r²SCAN+rVV10 predicts that a freestanding rutile-type TiO₂ (P42/mnm) nanosheet with (001) faces and a thickness of 9 cation layers (bare) (remark: not checked against measurements; these methods wrongly put other TiO2 phases below rutile) has an energy relative to the bulk rutile (P42/mnm) phase of 534.2 meV per cation.